amorphous InGaZnO4 of low density (5.53 g/cm³), In atom (bonded to 5 O; 3.26 Å from the defect) at an O vacancy holding one H (charge +1; as H on metal; the missing O was bonded to 2 In and 1 Ga; nearest metals In at 2.0 Å, In at 2.2 Å, Ga at 2.9 Å, Ga at 3.1 Å and Zn at 3.2 Å) / DFT (r2SCAN) (remark: not checked against measurements; a learned potential made the glass; without the cell's charged background, about 0.2 eV higher per unit of positive charge; with the core hole its sign may differ) / initial-state In 1s core-level shift (CLS) from the mean In binding energy in the defect-free film 0.02 eV / In 1s binding energy shift in the initial-state approximation, relative to the same atom without the defect -0.02 eV
amorphous SiO2 film surface with an areal OH density of 4.1/nm², reaction [C2H5O]* + MoOCl4 → Cl* + [C2H5O]MoOCl3 at a full inhibitor layer of ethanol (bound by EtOH + OH* → C2H5O* + H2O; 3.4 per nm²), 1.45 nm² cell, gas at 10 Pa / transition-state theory on HSE06-D3(BJ)//r2SCAN+rVV10 (remark: not checked against measurements; an unconfirmed saddle; one patch of a glass that a learned potential made; the slab has a lower form; with estimated vibrations) / log10(r_net / s⁻¹) per site at 250 °C, competing reactions neglected -5.5 / log10(r_net / s⁻¹) per site at 400 °C, competing reactions neglected -4.5 / log10(r_net / s⁻¹) per site at 550 °C, competing reactions neglected -3.9